With RPBE on rescaled PBEsol geometries, we obtain for cleavage along a (0001) plane doped with Ni at Co sites in Co (P6$_{3}$/mmc, No. 194) (4.78 Ni per nm² or 1 per 4 primitive cells of the plane, neutral cell, cut between atomic planes 1.98 Å apart) (remark: not checked against measurements) a change in unrelaxed cleavage energy per Ni atom with respect to the pristine crystal of -0.08 eV, a critical cleavage stress σ$_{c}$ for rigid separation, estimated at the PBEsol peak-stress opening of 28.7 GPa and an estimated change in peak cohesive stress (σ$_{max}$ − σ$_{max}$,pure)/σ$_{max}$,pure at the PBEsol peak-traction opening of -0.7 %.